DFT results

Q: What does LDA give for Al2GaInO6 (P-3m1, No. 164) (biaxially strained by +1.6% in the (0001) plane)?
A: The calculated lowest direct bandgap is 2.333 eV.

Q: What does PBEsol give for Mg3O4Zn (P3m1, No. 156) (biaxially strained by +1.5% in the (11-20) plane)?
A: The conduction-band effective mass is 0.30 m_0.